Computed values

HP-Bi2O3, free holes; r2SCAN + SOC; highest power factor over relaxation time (300 K): 10 ×10¹⁰ W/(m K² s); highest power factor over relaxation time (600 K): 20 ×10¹⁰ W/(m K² s); highest power factor over relaxation time (900 K): 24 ×10¹⁰ W/(m K² s)
ordered BeSe0.5S0.5 in No. 115, mobile electrons; r2SCAN + SOC; highest power factor over relaxation time (with a coefficient of at least 100 microvolt per K, 300 K): 2.5 ×10¹⁰ W/(m K² s); highest power factor over relaxation time (with a coefficient of at least 100 microvolt per K, 600 K): 10 ×10¹⁰ W/(m K² s); highest power factor over relaxation time (with a coefficient of at least 100 microvolt per K, 900 K): 25 ×10¹⁰ W/(m K² s)